La4C2N5 in C2/m by r2SCAN -> interband ε2 averaged over 800–2500 nm 6.2
Ta2CN in P4/mmm by r2SCAN -> interband ε2 averaged over 800–2500 nm 30
Pd5AgGe2 in Immm by r2SCAN -> interband ε2 averaged over 800–2500 nm 40
Zr2CuAg in Pmma by r2SCAN -> interband ε2 averaged over 800–2500 nm 18
BaAu11Zn in C2/m by r2SCAN -> interband ε2 averaged over 800–2500 nm 44
Sc2SiSe in R-3m by r2SCAN -> interband ε2 averaged over 800–2500 nm 17
La2MnAgC in P4/mmm by r2SCAN -> interband ε2 averaged over 800–2500 nm 26
Sr2Ir2AlSi in P4mm by r2SCAN -> interband ε2 averaged over 800–2500 nm 18
Ti6FeGa2 in P-62m by r2SCAN -> interband ε2 averaged over 800–2500 nm 33
V2MnCoIr2Ga2 in P-4m2 by r2SCAN -> interband ε2 averaged over 800–2500 nm 31
IrZn2 in Cmcm by r2SCAN -> interband ε2 averaged over 800–2500 nm 21
ScZr2Ru2 in Cmcm by r2SCAN -> interband ε2 averaged over 800–2500 nm 34
Ni12Pd2Si7 in P-6 by r2SCAN -> interband ε2 averaged over 800–2500 nm 26
La2Pd2Sb in P4/mbm by r2SCAN -> interband ε2 averaged over 800–2500 nm 27
Zr5RuSb2 in I4/mcm by r2SCAN -> interband ε2 averaged over 800–2500 nm 37
Ca2YGa4 in Immm by r2SCAN -> interband ε2 averaged over 800–2500 nm 20